First-principles data

When Si solute in Nb4N3 (niobium nitride) [I4/mmm, no. 139] (rich limits from the elemental reference phases or the onset of spontaneous vacancy formation, neglecting secondary compound phases) is calculated with optB86b-vdW on r²SCAN geometries (remark: the same calculation in r2SCAN missed its lab check), the activation energy for Nb-vacancy-mediated diffusion at equilibrium under Nb-rich conditions, referenced to the most stable site is 5.43 eV and the activation energy for Nb-vacancy-mediated diffusion at equilibrium under N-rich conditions, referenced to the most stable site is 3.20 eV.